- BaSr4Ca intermetallic [P4/mmm], (101)-oriented surface, 13.3 Å slab: DFT (LDA) density of electronic states g(E) within roughly 0.2 eV on either side of the Fermi level 1.401 states/eV per atom